Si(100)-(2×1), with one H on each dimer atom, etch step (*Si)2SiF2 → the surface without it + SiF2(g) (SiF2 leaving; once the site has reacted with 1 HF), 1.18 nm² cell
functional: HSE06-D3(BJ)//r2SCAN+rVV10
remark: r2SCAN+rVV10 missed its lab check on desorption
energy change of reaction through to fully separated products: 3.59 eV

HCHO(ads) → HCO(ads) + H(ads) on tetragonal MoSi₂(110) (Mo/Si termination)
functional: r2SCAN+rVV10//rev-vdW-DF2
remark: not checked against measurements
ΔE of reaction with adsorbates at infinite separation: 0.11 eV

amorphous Si3N4 with 4.3 NH2 and 4.3 NH per nm², reaction N-H* + HfCp(NMe2)3 → N-Hf(C5H5)(NMe2)2* + HNMe2 (HfCp(NMe2)3 = (cyclopentadienyl)tris(dimethylamido)hafnium) at a full inhibitor layer of butylamine (bound by BuNH2 → C4H11N*; 1.7 per nm²), less one molecule per cell,, 1.16 nm² cell
functional: HSE06-D3(BJ)//r2SCAN+rVV10
remark: not checked against measurements; a spectator ligand has slipped on or left its metal; its edge-sharing tetrahedra may be unusually reactive; one patch of a glass that a learned potential made; the slab has a lower form
E(adsorbed products) − E(separated reactants): -1.07 eV

bare Ru(0001), reaction Ru(tmm)(CO)3 → Ru(tmm)(CO)2* + CO* (Ru(tmm)(CO)3 = tricarbonyl(trimethylenemethane)ruthenium) at a full inhibitor layer of isopropanol (bound by iPrOH → C3H7O* + ½ H2; 3.8 per nm²), less one molecule per cell,, 1.57 nm² cell
functional: optB88-vdW//r2SCAN+rVV10
remark: not checked against measurements; the inhibitors move aside, over an unknown barrier
E(adsorbed products) − E(separated reactants): -2.55 eV

reaction Sc(CH3NC(CH3)NCH2)* → Sc* + CH3NC(CH3)NCH2* on Sc/Si-terminated ScSi(010) (axes c < a < b)
functional: RPBE//rev-vdW-DF2
remark: this method puts whole depositions too far uphill; the program warned about an electronic state
ΔE of reaction with adsorbates at infinite separation: 1.13 eV

fluorinated α-Al₂O₃(0001) with 15.3 F/nm², ligand transfer F* + Zn(CH3)2 → CH3* + ZnF(CH3), which hands CH3 to a top Al atom (originally bonded to 3 O and 3 F), 1.37 nm² surface cell
functional: HSE06-D3(BJ)//r2SCAN+rVV10
remark: not checked against measurements; a surface atom is also pulled from its site; the product has a lower form
reaction energy at infinite separation of both reactants and products: 3.07 eV
energy change on desorption of the gaseous product: 1.91 eV

the reaction Ti(C2H5)F3* → Ti(C2H4)F3* + H* on Al-terminated Al3Ti(110)
functional: r2SCAN+rVV10//rev-vdW-DF2
remark: this method puts whole depositions too far uphill
ΔE of reaction with adsorbates at infinite separation: 0.45 eV

amorphous HfO2 with 6.7 OH per nm², reaction [C6H6N]* + MoCl5 → Cl* + [C6H6N]MoCl4 at a full inhibitor layer of aniline (bound by aniline + OH* → C6H6N* + H2O; 4.2 per nm²), 1.19 nm² cell
functional: r2SCAN+rVV10
remark: not checked against measurements; one patch of a glass that a learned potential made; the separated products may be too high
reaction energy including product desorption, relative to the separated reactants: -1.03 eV

the reaction CNH* → CN* + H* on Mo(110)
functional: RPBE//rev-vdW-DF2
remark: not checked against measurements
ΔE of reaction with adsorbates at infinite separation: -0.72 eV

cyclo[CH(SiCl₃)CHCHCHCH]* + * → cyclo[CH(SiCl₂)CHCHCHCH]* + Cl* on NiSi(111) (Ni/Si-terminated)
functional: optB88-vdW//rev-vdW-DF2
remark: not checked against measurements
ΔE of reaction with adsorbates at infinite separation: -1.05 eV

reaction AlI* → Al* + I* on Al-terminated γ-TiAl(110)
functional: rev-vdW-DF2
remark: this method puts whole depositions too far uphill
ΔE of reaction with adsorbates at infinite separation: 0.74 eV

SiH₂* → SiH* + H* on Cu(111)
functional: rev-vdW-DF2
remark: not checked against measurements
ΔE of reaction with adsorbates at infinite separation: -0.03 eV